Calculated properties

Formula  Space group  System  Method  Remark  Result
PdF4  I41md  -  DFT-PBEsol  -  lattice parameter along the a axis 6.579 Å; cell parameter along the c axis 5.925 Å; density 4.725 g cm⁻³; average nearest-neighbor distance ⟨d_NN⟩ 1.895 Å; minimum distance between any two atoms 1.855 Å
CdSnO3  R32  Al substituting for Cd, 1 in 6  DFT-PBEsol  -  lattice parameter along the a axis 5.503 Å; cell parameter along the c axis 14.44 Å; average of the 6 shortest interatomic distances from the doping site 2.017 Å; change in average atomic volume -2.630 %
MoWS4  P-6m2  -  PBE+D3(BJ)  -  lattice parameter along the a axis 3.152 Å; cell parameter along the c axis 12.12 Å
Sb3N5  Cmcm, no. 63  -  DFT-PBEsol  -  lattice parameter along the a axis 4.013 Å; b 10.57 Å; cell parameter along the c axis 10.37 Å; density 6.573 g cm⁻³; average nearest-neighbor distance ⟨d_NN⟩ 2.058 Å; minimum distance between any two atoms 2.007 Å
NbWSe2Te2  P-6m2, no. 187  -  rev-vdW-DF2  -  lattice parameter along the a axis 3.493 Å; cell parameter along the c axis 13.33 Å
gallium aluminum nitride GaAlN2  P3m1, no. 156  ε_biaxial = -2%, strain plane (0001)  DFT-PBEsol  -  lattice parameter along the a axis 3.083 Å; cell parameter along the c axis 5.147 Å
InSbSeTe2  -  nanosheet  DFT-PBEsol  -  lattice parameter along the a axis 4.164 Å; average nearest-neighbor distance ⟨d_NN⟩ 2.875 Å; geometric thickness (center to center of the outermost atoms) 6.890 Å; mean Se–neighbor distance (3 nearest neighbors) 2.799 Å
GaAlCO  P3m1  -  DFT-PBEsol  -  lattice parameter along the a axis 3.280 Å; cell parameter along the c axis 5.036 Å
LiGaTe2  R3m  -  DFT-PBEsol  -  lattice parameter along the a axis 4.338 Å; cell parameter along the c axis 21.40 Å; density 4.739 g cm⁻³; average nearest-neighbor distance ⟨d_NN⟩ 2.588 Å; minimum distance between any two atoms 2.502 Å
calcium chloride CaCl2  R-3m, no. 166  substitutional S impurity at the Cl site, 1 in every 32 substituted  r2SCAN+D3(BJ)  doubtful: the run may have ended in a false, metastable or unconverged electronic or spin state  lattice parameter along the a axis 4.189 Å; cell parameter along the c axis 15.42 Å; average of the 3 shortest interatomic distances from the doping site 2.895 Å; change in average atomic volume -4.720 %
PbSiGe2  P3m1  -  DFT-PBEsol  -  lattice parameter along the a axis 4.163 Å; cell parameter along the c axis 13.86 Å
ReNCl4  I4, no. 79  substitutional S impurity at the N site, 1 in every 4 substituted  r2SCAN+rVV10  -  lattice parameter along the a axis 8.016 Å; cell parameter along the c axis 4.416 Å; mean dopant–nearest-neighbour distance 2.066 Å; change in average atomic volume 5.493 %